Simulation summary

Cd1 O4 Sc2 (P-42m)
functional: DFT-PBEsol
remark: doubtful: two programs disagree under PBEsol; without LO-TO splitting
ω_max(Γ): 649 cm⁻¹

Cr3 Nb7 (C2/m)
functional: DFT-HSE06
mean density of states in a window of roughly ±0.2 eV centred on EF: 0.739 states/eV per atom

C10 Hg1 Mn2 O10 (P-1), at 4.5 GPa
functional: optPBE-vdW
hole effective mass mh* harmonically averaged over directions: 3.108 m_0

Cd3 Mg1 S10 Zn6 (Pm)
functional: DFT-PBEsol
CBM effective mass: 0.16 m_0